{"compound": "Gd2B3C2", "space_group": "Cmmm", "system": "(100) surface, 8.5 Å film", "method": "HSE06", "remark": "doubtful: it includes the strain energy of another functional's geometry", "surface energy [J/m2]": 1.69}
{"compound": "CdS2Se10Zn11", "space_group": "P1, #1", "system": "closely spaced impurity pair", "method": "HSE06", "remark": "doubtful: the reference from which the result counts may be unsound", "interaction energy of the pair (negative for attraction) [eV]": -0.038}
{"compound": "AsGa6N5", "space_group": "Cm, #8", "method": "PBEsol+D3(BJ)", "density of states within about 0.4 eV of the Fermi level [states/eV per atom]": 0.041}
{"compound": "AlPd2Pt", "space_group": "I4/mcm, #140", "system": "(101) facet, 11.1 Å thick film", "method": "mBEEF", "remark": "doubtful: it includes the strain energy of another functional's geometry", "surface energy [J/m2]": 1.54}
{"compound": "ordered AlP0.6Sb0.4", "space_group": "Imm2, #44", "method": "LDA", "hole mass (harmonic mean over directions) [m_e]": 0.328}
{"compound": "VRh3", "space_group": "Pm-3m", "method": "LDA", "density of states within about 0.4 eV of the Fermi level [states/eV per atom]": 0.773}
{"compound": "ordered Cs0.5Rb0.5BrF6", "space_group": "R-3m, #166", "method": "PBEsol", "remark": "doubtful", "mean electron mass [m_e]": 3.24}
{"compound": "MgNi2Ta", "space_group": "P4/mmm, #123", "system": "Nb-for-Ta substitution, 1 of 8 replaced", "method": "LDA", "remark": "doubtful: it includes the strain energy of another functional's geometry", "substitution energy [eV]": 0.21}
{"compound": "Ta5WMo6", "space_group": "Immm", "system": "(001) surface, 13.5 Å film", "method": "PBEsol", "work function [eV]": 4.65}
{"compound": "AlAs4Ga6Sb3", "space_group": "Cm, #8", "system": "Bi-for-Sb substitution (site 3 of 3), 1 of 9 replaced", "method": "r²SCAN", "lattice constant a [Å]": 7.206, "lattice constant b [Å]": 4.161, "lattice constant c [Å]": 23.92, "mean distance from the doped site to its 4 nearest neighbours [Å]": 2.667, "change in volume per atom [%]": 0.504}
{"compound": "AlCu5Zn2", "space_group": "I4/mmm, #139", "system": "(100) facet, 3.7 Å thick film", "method": "HSE06", "remark": "doubtful: it includes the strain energy of another functional's geometry", "surface energy [J/m2]": 1.32}
{"compound": "Al4Cr2Zr", "space_group": "I4/mmm, #139", "system": "(101) facet, 3.9 Å thick film", "method": "r²SCAN", "density of states within about 0.2 eV of the Fermi level [states/eV per atom]": 0.566}
{"compound": "PtTa", "space_group": "Pmma, #51", "system": "(100) facet, 11.5 Å thick film", "method": "HSE06", "density of states within about 0.2 eV of the Fermi level [states/eV per atom]": 0.785}
{"compound": "Sb6Ti6Zr", "space_group": "P6/mmm, #191", "method": "vdW-DF2", "density of states within about 0.4 eV of the Fermi level [states/eV per atom]": 0.623}
{"compound": "ordered Cs0.5K1.5LiSb", "space_group": "Pm, #6", "method": "r²SCAN", "remark": "doubtful", "hole mass (harmonic mean over directions) [m_e]": 2.128}
{"compound": "PdCu4", "space_group": "I4/m", "method": "EAM (force field)", "elastic constant C44 [GPa]": 56.28, "Poisson's ratio (Hill average)": 0.386, "longitudinal speed of sound in a polycrystal [km/s]": 4.143, "transverse speed of sound in a polycrystal [km/s]": 1.788, "elastic Debye temperature [K]": 259.1}